Simulation summary

an unsupported (101) nanosheet comprising 4 cationic layers of orthorhombic Pca21-Hf0.5Zr0.5O2 (polar axis along c, alternating Hf and Zr planes, 1 OH⁻ adsorbed on the positive surface and 1 H⁺ on the negative surface per 37 Å² cell) was studied in one-shot HSE06 on r2SCAN+rVV10 orbitals and geometries (remark: not checked against measurements; the bare film is only metastable; sensitive to the arrangement of H), where its ionisation energy minus that of the adsorbate-free film (taken from the bulk valence band edge, mean of both sides) equals 0.08 eV.

Within DFT-HSE06, a defect pair of Y substituting for Al and Hf substituting for Al (Y_Al–Hf_Al) in α-alumina (R-3c) (charge 0, spin 1/2, about C3 symmetry, nucleus: O with 2 Al at 1.83 to 1.85 Å, 1 Hf at 2.14 Å and 1 Y at 2.28 Å, 2.14 Å from the atom with the most spin, mean of 3 alike) is found to have a site-projected net spin of p character (PAW sphere) of 0.011 electrons.

Within rev-vdW-DF2//r2SCAN+rVV10, a neutral Al atom on Ga's site in clean GaAs(001)-c(4×4)β, strained by −3.0% in its plane (slab model with a 1.20 nm² lateral cell) (remark: r2SCAN+rVV10 missed its lab check) is found to have a layer-9-to-layer-3 segregation energy, counting atomic layers (negative means favourable) of 0.05 eV, a subsurface segregation energy from the ninth to the fifth atomic plane (negative if favourable) of 0.00 eV and a segregation energy, atomic layer 9 → atomic layer 7 (negative values favor segregation) of 0.00 eV.

Hf substituting for Si (Hf_Si) in zirconium disilicide (ZrSi2) (Cmcm) (lowest-energy inequivalent site) was studied in PBEsol on r2SCAN geometries (remark: not checked against measurements), where its solution energy of Hf relative to bulk Hf and bulk Si equals 1.40 eV.

Within HISS, a regular O atom near the interface of amorphous Al2O3 on SnO(001) (6.0 Å into the amorphous Al2O3 from interface 1, total charge +1, reaction: O-H → H on another O, sought towards the channel's middle) (remark: one path at one site in one model; the products have a lower arrangement; not checked against measurements) is found to have a reverse activation energy of 0.18 eV and a reaction energy ΔEr (EFS − EIS) of 0.56 eV.

Within DFT-HSE06, (O2)_i in a-GaZnO (Ga:Zn = 1:2) (mean over sites beside voids) (remark: a learned potential made the glass; not checked against measurements, and a related check on crystals missed) is found to have a (0/2-) CTL below the CBM of 0.70 eV, a (0/-) CTL below the CBM of 0.74 eV and a (-/2-) CTL below the CBM of 0.67 eV.

N2H4 on the (111) surface of iridium precovered with 7.8 CO species per nm² (slab area 1.03 × 10⁻¹⁴ cm² per cell) was studied in r2SCAN+rVV10//rev-vdW-DF2 (remark: the same calculation in rev-vdW-DF2 missed its lab check on clean surfaces; the layer rearranges into a higher form than its reference, and a lower one may exist), where its adsorption energy E_ads (negative = bound) equals -1.74 eV and its adsorption energy relative to that on the clean surface (positive = destabilized) equals 0.25 eV.

A defect pair of C substituting for N and C substituting for N (C_N–C_N) in disilicon dinitride oxide (Si2N2O) (Cmc2_1) (charge -1, spin 1/2, about C1 symmetry, nucleus: Si with 1 O at 1.64 Å, 2 N at 1.74 to 1.75 Å and 1 C at 1.76 Å, 4.47 Å from the atom with the most spin) was studied in DFT-HSE06 (remark: the isotropic part lacks core polarization), where its isotropic hyperfine constant a(²⁹Si) equals -17.2 MHz and its anisotropic ²⁹Si hyperfine constant b (A∥ = a + 2b) equals -2.88 MHz.

a-SnO2 with interstitial H (structure 4, 156 atoms per cell) was studied in HISS (remark: a learned potential made the glass; the activation energy is too high, to judge by measurements on In-Ga-Zn oxides), where its macroscopic migration barrier, highest saddle on the easiest long-range path minus deepest-site energy, q = +1 equals 1.18 eV.

Within r2SCAN on HSE06 geometries, a defect pair of Mg substituting for Si and Al substituting for Si (Mg_Si–Al_Si) in 4H-silicon carbide (4H polytype, charge 0, spin 3/2, on the hexagonal site of Si and the quasi-cubic site of Si, about Cs symmetry, nucleus: C with 2 Si at 1.83 Å, 1 Al at 1.96 Å and 1 Mg at 2.10 Å, with the most spin) is found to have a Voronoi atomic spin population ρ of 0.537 electrons.

Within PBEsol ΔSCF on r2SCAN+rVV10 geometries, an N atom (in C8H24N4Ta; bonded to 2 C and Ta; N-C 1.45 to 1.46 Å, N-Ta 1.97 Å) of reacted Ta(NMe2)5 (split into C8H24N4Ta (on Ge) and C2H6N (on Ge)) on adsorbate-free Ge(100) with buckled Ge-Ge dimers in a p(2×2) arrangement (coverage 0.78 × 10¹⁴ cm⁻²) (remark: not checked against measurements; other products may be lower) is found to have a N 1s BE shift, ref. N bonded to 2 C and Ta in gaseous Ta(NMe2)5, averaged over 5 such atoms of 0.63 eV.

Within DD-r2SCAN, a vacancy of O in rutile TiO2 (P42/mnm) (net spin 1 μB at charge +1 and 2 μB at charge 0) (remark: depends on the cell's size; the host also self-traps holes; from an extrapolated curve; such barriers missed their lab check, and real ones can be far lower) is found to have a classical hole trapping barrier from configuration-coordinate potential energy curves, defect charge 0 before capture of 1.68 eV and a Marcus barrier height for hole trapping at the defect with charge 0 of 1.86 eV.

Within optB88-vdW//rev-vdW-DF2, Rh(acac)(cod) adsorbed on Rh(211) precovered with 7.9 NH per nm² (1.78 nm² cell, acac: acetylacetonate, cod: 1,5-cyclooctadiene) (remark: the same calculation in rev-vdW-DF2 missed its lab check on clean surfaces) is found to have an adsorption energy E_ads (negative = bound) of -1.64 eV.

Within PBEsol on HSE06 geometries, a defect pair of Sn substituting for Hf and In substituting for Hf (Sn_Hf–In_Hf) in monoclinic hafnium oxide (P2_1/c) (charge 0, spin 1/2, about C1 symmetry, nucleus: Hf with 7 O at 2.04 to 2.22 Å, 2.22 Å from the atom with the most spin) (remark: a lower, rearranged state exists) is found to have a Voronoi atomic spin population ρ of -0.009 electrons.

Within DFT-PBEsol, a single tungsten adatom on Cu(100) whose surface layer is a quarter Pt (remark: the same calculation in r2SCAN+rVV10 missed its lab check on metal adatoms; a lower site may have been missed; the adatom is metastable, as it's lower once it enters or rearranges the surface; functionals disagree on its spin; the added element's arrangement is assumed) is found to have an E_ads (vs. isolated atom, negative = bound) of -4.799 eV.

Within PBEsol on rescaled r2SCAN geometries, F at an interstitial site (F_i) in molybdenum mononitride (MoN) (Pnma) (most stable site, F next to 3 Mo and 4 N, host N displaced off the lattice sites, F taken from HF with release of H2) (remark: not checked against measurements; the defect's cell may have distorted, which slightly raises its energy) is found to have a solution energy without ZPE correction of 5.10 eV and a dissolution energy with r2SCAN zero-point correction of 5.07 eV.

A surface O atom (bonded to H and La, and to Al of the adsorbate; donating an H bond to O; 0.4 Å above the adsorbate-free surface's top heavy atom) beside the adsorbed product of the step O-H* + O-AlEt2* → (O)2AlEt* + C2H6 (earlier: AlEt3 monomer binds at O-H and loses Et as C2H6) on hydroxylated hexagonal La2O3(0001) (10.0 OH/nm²) (coverage 0.83 × 10¹⁴ cm⁻²) was studied in r2SCAN ΔSCF on r2SCAN+rVV10 geometries (remark: its lab check passed, but had no case like this; one of several forms of this termination; the surface is metastable, as it has a lower form; the substrate's O line converged slowly; the product may have lower forms; a little less sure, as it converged slowly), where its O 1s BE shift from the substrate signal equals 2.61 eV and its final-state term of ΔEB(O 1s) relative to the substrate peak equals 1.57 eV.

An O atom (bonded to 3 Zr at 2.02 to 2.21 Å; 2.3 Å from the defect's centre; 0.7 Å into the amorphous ZrO2 from the interface) at an O vacancy (charge 0; 1.8 Å into the amorphous ZrO2 from the interface) in a stack of a-ZrO2/a-Al2O3 stack was studied in r2SCAN ΔSCF on HSE06 geometries (remark: atoms' shifts narrowly missed their lab check; one small model of the interface), where its O 1s core-electron binding energy shift (ΔCEBE), zeroed at the interior average of the amorphous ZrO2 film without the defect equals 0.06 eV.

Within DFT-r2SCAN, 7.6×10²⁰ cm⁻³ Mg-doped SiC (polytype 3C, F-43m, Si-site dopant fraction 1.56%) (periodically repeated neutral dopants, lattice constants fixed at the undoped r2SCAN values, no SOC) (remark: not checked against measurements; the valence band edge is ill-defined) is found to have a majority-spin VB edge shift (doped − undoped), lowest split level of -0.241 eV, a spectral weight w of the lowest-lying sublevel of the majority-spin valence-band edge of 22 %, a ΔE on doping, 2nd-lowest split VBM level (majority spin) of 0.067 eV and a spectral weight of the next-to-lowest majority-spin level formed by the splitting of the top of the valence band of 77 %.

Within rev-vdW-DF2, the elementary step SiH4(ads) + Cl(ads) → SiH3(ads) + HCl(ads) on Si-terminated Mo3Si(110) at a precoverage of 8.9 Cl nm⁻² (slab area 1.35 × 10⁻¹⁴ cm² per cell) (remark: this method missed its lab check on clean surfaces' barriers; the layer rearranges into a higher form than its reference, and a lower one may exist) is found to have an activation energy relative to the separately adsorbed reactants of 2.03 eV and an activation energy of the reverse reaction from the separately adsorbed products of 1.58 eV.

the step Si2Cl6* → SiCl2SiCl3* + Cl* on Cl-precovered NiSi(111) (Ni/Si termination, 5.2 Cl nm⁻²) (slab area 1.16 × 10⁻¹⁴ cm² per cell) was studied in r2SCAN+rVV10//rev-vdW-DF2 (remark: the same calculation in rev-vdW-DF2 missed its lab check on clean surfaces' barriers; the barrier may be too high, as the path starts above the reactants' lowest state; the layer rearranges into a higher form than its reference, and a lower one may exist; the search may have missed a lower arrangement of the layer), where its activation energy (Ea) relative to the adsorbed reactant state equals 1.64 eV, its transition-state energy relative to the gas-phase reactant equals 1.13 eV and its coverage-induced shift of the transition-state energy from its clean-surface value, both relative to the gas phase equals 1.18 eV.

Mo substituting for Ge (Mo_Ge) in rutile germanium dioxide (charge 0, spin 1, about D2h symmetry, nucleus: O with 3 Ge at 1.87 to 1.92 Å, 3.46 Å from the atom with the most spin, mean of 4 alike) was studied in DD-PBE0 on HSE06 geometries, where its Fermi contact hyperfine coupling a_iso of ¹⁷O equals -3.19 MHz, its ¹⁷O anisotropic HFCC A_aniso (A∥ = A_iso + 2A_aniso) equals -0.31 MHz, its ¹⁷O NQCC equals 8.02 MHz and its Voronoi atomic spin population ρ equals 0.004 electrons.

Within r2SCAN+rVV10, W(110), with half a layer of O in threefold hollows (2×1), after adsorbing 7.1 F per nm² (1.13 nm² cell) (remark: a rebuilt layer, which a real surface needn't reach; from a provisional projection) is found to have a mean ICOHP before surface modification of the W–O and W–W backbonds that stay unbroken (surface W that binds 2 of the added F atoms) of -2.71 eV and a post-modification mean ICOHP of intact back-bonds to O and W at surface W sites with 2 added F of -2.37 eV.

A defect pair of substitutional Ge and substitutional Al (Ge_C–Al_C) in carbon (C) (Fd-3m) (charge +1, atom: Al with 9 C at 1.77 to 2.18 Å and 1 Ge at 2.25 Å, part of the defect) was studied in r2SCAN ΔSCF (remark: such values missed their lab check, which had only other elements; one k-point can split like atoms by about 0.3 eV), where its Al 2p XPS chemical shift vs. Al on the C site (q = -1) equals 5.09 eV, its Al 2p initial-state CLS vs. Al_C (q = -1) equals 5.10 eV and its final-state contribution to the Al 2p core-level shift relative to Al on the C site in charge state -1 equals -0.01 eV.